DFT results

r²SCAN predicts that MgAl4HfN6 in #8 has a formation energy of -1.56 eV/atom.

r²SCAN predicts that Nd2SnS4 in #122 has a formation energy of -1.78 eV/atom.

r²SCAN gives Fe2CoGa in F-43m a formation energy of -0.12 eV/atom.

r²SCAN gives Y2AlTeSeBr3Cl2 in #5 a formation energy of -1.90 eV/atom.

HSE gives Ti3TeO8 in #13 a formation energy of -2.57 eV/atom.

r²SCAN predicts that WSi12As6 in #2 has a formation energy of 0.21 eV/atom.

r²SCAN gives KNaLiP7 in #19 a formation energy of -0.43 eV/atom.

r²SCAN predicts that Ti2NbCN2 in R-3m has a formation energy of -1.48 eV/atom.